Simulation summary

According to mBEEF, a (11-20)-oriented surface of SrCa2N2 (P-3m1) (11.8 Å film) has an electron affinity of 2.06 eV.

At the HSE level, a (010)-oriented surface of ScZr5N6 (C2/m) (4.8 Å film) shows an electronic density of states near the Fermi level (within about 0.2 eV) of 0.486 states/eV per atom.

According to HSE, the (010) surface of Lu2Si2O7 (P21/c) (5.3 Å film) has a nearest-neighbor distance averaged over all atoms of 1.719 angstrom, a slab thickness between the outermost nuclei of 4.110 angstrom and a shortest interatomic distance of 1.611 angstrom.

At the r²SCAN level, a (100)-oriented surface of Cd3Zn3S4Se2 (C2) (18.1 Å film) shows an electron affinity of 4.12 eV.

According to r²SCAN, a (100)-oriented surface of TaIr (Pmma) (13.7 Å film) has an electronic density of states near the Fermi level (within about 0.2 eV) of 0.560 states/eV per atom.

At the HSE level, a (100)-oriented surface of Au3Ge2 (P-1) (14.7 Å film) shows a computed band gap of 0.00 eV.

According to LDA (VWN), Ti4AgC3 (P63/mmc) has an electronic density of states near the Fermi level (within about 0.4 eV) of 0.482 states/eV per atom.

At the GGA-PBEsol level, Ta3W5 (P4/mmm) shows an enthalpy of formation of -0.11 eV atom⁻¹.

According to HSE, an isolated sheet of Cr2Se2ClI (Pmm2) (2 layers) (remark: doubtful) has an electron affinity of 6.22 eV.

At the DFT-LDA level, a (110)-oriented surface of TiNb2Mo (F-43m) (4.5 Å film) shows an electronic density of states near the Fermi level (within about 0.2 eV) of 1.530 states/eV per atom.

According to PET-OMat-S (machine-learned potential), Mn6Fe5Ge (Cmmm) has a mean atomic volume of 11.5 Å³/atom.

At the DFT-LDA level, Pt substituting for Pd (site 1 of 4) in Ca2Pd9Bi (P4/mmm) (1 in 18) (remark: doubtful: it includes the strain energy of another functional's geometry) shows a substitutional energy of 0.24 eV.